Simulation summary

crystal & space group & system & method & remark & energy of formation [eV] \\
\hline
PtPbAsO6 & P312 & neutral Li interstitial, 27-atom cell, from the pure elements & optB88-vdW & doubtful: it includes the strain energy of another functional's geometry & -2.94 \\
trigonal Zr$_{5}$Si$_{3}$N & #162 & neutral N vacancy (VN), 54-atom cell, from the pure elements & GAM & doubtful: it includes the strain energy of another functional's geometry & 1.49 \\
tetragonal ZrCo$_{2}$Zn & #123 & neutral Co vacancy (VCo), 32-atom cell, from the pure elements & MACE-MPA-0 (machine-learned potential) & - & 0.83 \\
AgZn5 & P-62m & neutral B interstitial, 36-atom cell, Zn-rich & DFT-LDA & doubtful: it includes the strain energy of another functional's geometry & 2.52 \\